DFT results

compound, symmetry, system, theory, remark, binding energy E_b (positive values indicate an attractive interaction) [eV]
Cu, "Fm-3m, #225", "substitutional Ru-P pair (both on Cu sites), cell with 108 lattice sites, actual separation 2.33 Å, nominal site separation 2.53 Å, 4 mutual host neighbours", PBEsol on rescaled r2SCAN geometries, the same calculation in r2SCAN missed its lab check on indium's pairs in Cu and Ag, 0.374